| Crystal | Symmetry | Method | Remark | Atomic volume [Å^3/atom] |
|---|---|---|---|---|
| Ca₃AlO | Pm3̄m | MACE-MPA-0 (machine-learned potential) | - | 23 |
| CaGa₂P₂O₇ | R32 | r2SCAN+rVV10 | - | 15 |
| TiPdZnIn | F4̄3m | r2SCAN | - | 16 |
| SrSn₃O₄ | P6̄2c | r2SCAN | - | 18 |
| HgBeS₂ | Cm | r2SCAN | - | 19 |
| Ta₂CoAl₃ | R3̄m | LDA | - | 14 |
| Ta₃In | Pm3̄n | PBEsol | - | 18 |
| CrPdFe4 | F-43m | PBEsol | doubtful: the cells may be in different spin or electronic states, so their differences needn't come from the stated change | 12 |